{"formula": "Ga2In3B2As7", "sg": "#160", "xc": "DFT (r2SCAN)", "lowest Γ-point phonon frequency excluding acoustic modes (imaginary reported as negative) [cm-1]": 31.43}
{"formula": "LiRbSe", "sg": "#187", "xc": "PET-OMat-S+D3(BJ) (machine-learned potential)", "lowest Γ-point phonon frequency excluding acoustic modes (imaginary reported as negative) [cm-1]": 87.85, "average lattice thermal conductivity at room temperature [W m-1 K-1]": 2.913, "κ_lat ⊥ c at room temperature [W m-1 K-1]": 3.244, "c-axis phonon thermal conductivity κ_ph at room temperature [W m-1 K-1]": 2.251, "average lattice thermal conductivity of the isotopically pure crystal at room temperature [W m-1 K-1]": 3.035}
{"formula": "TlRb2NaBr6", "sg": "#148", "xc": "SevenNet-0 (machine-learned potential)", "lowest Γ-point phonon frequency excluding acoustic modes (imaginary reported as negative) [cm-1]": 17.21}
{"formula": "InB3Sb2As2", "sg": "#38", "xc": "DFT (LDA)", "lowest Γ-point phonon frequency excluding acoustic modes (imaginary reported as negative) [cm-1]": 25.06}
{"formula": "Hg2Cd2SeS2Te", "sg": "#6", "case": "-2% uniaxial deformation along [010]", "xc": "DFT (r2SCAN)", "remark": "doubtful: differences from other cells or methods may come from unequal k-meshes, smearings or other settings", "lowest Γ-point phonon frequency excluding acoustic modes (imaginary reported as negative) [cm-1]": 12.57}
{"formula": "Zr4C2SbTe", "sg": "P-6m2", "xc": "PET-OMat-S (machine-learned potential)", "lowest Γ-point phonon frequency excluding acoustic modes (imaginary reported as negative) [cm-1]": 82.31}
{"formula": "Sn2RbCsF6", "sg": "#38", "xc": "DFT (r2SCAN)", "lowest Γ-point phonon frequency excluding acoustic modes (imaginary reported as negative) [cm-1]": 14.76, "⟨ε_∞⟩": 2.655, "n_∞ (orientational average)": 1.629}
{"formula": "Hg5Se2Te3", "sg": "R3m", "case": "on the lattice of Cd5Se2Te3", "xc": "DFT-PBEsol", "lowest Γ-point phonon frequency excluding acoustic modes (imaginary reported as negative) [cm-1]": 15.35}
{"formula": "Al2GaIn2As5", "sg": "#160", "xc": "DFT (r2SCAN)", "lowest Γ-point phonon frequency excluding acoustic modes (imaginary reported as negative) [cm-1]": 37.10, "average lattice thermal conductivity at room temperature [W m-1 K-1]": 19.19, "κ_lat ⊥ c at room temperature [W m-1 K-1]": 23.04, "average lattice thermal conductivity of the isotopically pure crystal at room temperature [W m-1 K-1]": 19.26}
{"formula": "CsNaLiSb", "sg": "R3m", "xc": "DFT-PBEsol", "lowest Γ-point phonon frequency excluding acoustic modes (imaginary reported as negative) [cm-1]": 46.46}
{"formula": "InPd2", "sg": "#160", "xc": "DFT-PBEsol", "lowest Γ-point phonon frequency excluding acoustic modes (imaginary reported as negative) [cm-1]": 94.06, "e-ph resistivity at room temperature (I ∥ ab) [μΩ cm]": 8.430, "ρ_c (phonon-limited, 300 K) [μΩ cm]": 9.465, "EPC constant λ": 0.269, "electronic mean free path at room temperature [nm]": 13.08}
{"formula": "Na2TlInCl4", "sg": "P2/m", "xc": "DFT (r2SCAN)", "lowest Γ-point phonon frequency excluding acoustic modes (imaginary reported as negative) [cm-1]": 21.65, "⟨ε_∞⟩": 3.467, "n_∞ (orientational average)": 1.862}